Computed values

TiCr2S6 (space group C2/m), [010] axis strained uniaxially by -0.75% / TASK / net magnetic moment μ: 0.5 μ_B/atom
TaAsS (space group P4/nmm) / MACE-MPA-0 (machine-learned potential) (remark: without LO-TO splitting) / maximum zone-center phonon frequency (no LO-TO splitting): 275 cm⁻¹
Co2AuCu2In (space group P3m1), under 16 GPa pressure / PBEsol / average volume per atom: 12 Å^3/atom
CsVAs2Se7 (space group C2) / PBEsol / average nearest-neighbor distance at the 2-coordinate Se site: 2.451 Å